DFT results

Q: What does r2SCAN give for Mn migration by the interstitial mechanism in WC (space group P-6m2)?
A: The Q_Bader(Mn), lowest-energy state is 0.07 e, the local magnetic moment on Mn in the most stable configuration is 0.0 μ_B, the ΔV_rel (ground state) is 14.3 Å³, the minimum Mn-C distance in the ground state is 1.86 Å and the minimum Mn-W distance in the ground state is 2.32 Å.

Task: estimate the r2SCAN+rVV10 result for single Mn atom on freestanding pristine monolayer 1H-MoTe2 (in its adsorbed configuration).
Answer: Bader partial charge of manganese 0.60 e, Hirshfeld spin moment of Mn 5.33 μ_B, total magnetic moment 5 μ_B and shortest Mn-Te distance 2.81 Å

Task: estimate the r2SCAN+rVV10 result for Mn single atom on suspended monolayer h-BN containing a four-atom vacancy cluster (N + 3 nearest neighbours) (in its adsorbed configuration).
Answer: Bader partial charge of manganese 1.53 e, Hirshfeld spin moment of Mn 3.89 μ_B, total magnetic moment 3 μ_B, shortest Mn-N distance 1.80 Å and shortest Mn-B distance 2.36 Å

Task: estimate the r2SCAN result for vacancy-mediated Mn diffusion in cubic zirconium mononitride (ZrN) (space group Fm-3m, No. 225) (on the N sublattice, in a pair with one N vacancy).
Answer: q_Bader(Mn) at the transition state -1.28 e, magnetic moment of Mn at the transition state 0.0 μ_B, transition-state relaxation volume 17.5 Å³, closest Mn-N contact in the saddle-point configuration 1.91 Å and closest Mn-Zr contact in the saddle-point configuration 2.32 Å

Q: What does r2SCAN give for Mn migration by the vacancy mechanism in Mo2N (space group I41/amd) (on Mo's site, paired with a vacancy of Mo)?
A: The Q_Bader(Mn), lowest-energy state is 0.89 e, the local magnetic moment on Mn in the most stable configuration is 3.67 μ_B, the ΔV_rel (ground state) is -3.1 Å³ and the minimum Mn-N distance in the ground state is 2.06 Å.

Q: What does r2SCAN+rVV10 give for one manganese atom on free-standing monolayer 1H-MoSe2 with a vacancy of one molybdenum and three of its selenium neighbours (cut from the upper face) (adsorbed state for incidence from below)?
A: The Bader partial charge of manganese is 0.79 e, the Hirshfeld spin moment of Mn is 3.77 μ_B, the total magnetic moment is 5 μ_B, the shortest Mn-Se distance is 2.37 Å and the shortest Mn-Mo distance is 2.89 Å.

Task: estimate the r2SCAN result for substitutional Mn on the Ga site at the (10-10) IDB* in hexagonal gallium(III) nitride (GaN) (space group P63mc, No. 186) (q = -1).
Answer: Q_Bader(Mn), site nearest the fault plane 1.30 e, dNN(Mn), site closest to fault plane 2.039 Å, manganese Bader net charge away from the fault (bulk-like site) 1.31 e and Mn nearest-neighbour distance far from the fault plane 2.062 Å

Task: estimate the r2SCAN+rVV10 result for one Mn atom on a substrate-free 1T-HfSe2 single layer with an isolated Se vacancy in the upper atomic plane of Se (adsorbed state for incidence from below).
Answer: Bader partial charge of manganese 0.37 e, shortest Mn-Se distance 2.35 Å and shortest Mn-Hf distance 2.84 Å

Task: estimate the r2SCAN+rVV10 result for single Mn atom on freestanding pristine graphene (in its adsorbed configuration).
Answer: Bader partial charge of manganese 0.65 e and shortest Mn-C distance 2.49 Å

Q: What does r2SCAN give for a Mn interstitial (Mn(i)) in cubic titanium monocarbide (TiC) (space group Fm-3m, No. 225)?
A: The partial charge on manganese from Bader analysis is 0.66 e, the magnetic moment on the Mn atom is 1.77 μ_B, the relaxation volume is 19.4 Å³, the minimum Mn-C distance is 1.86 Å and the minimum Mn-Ti distance is 2.24 Å.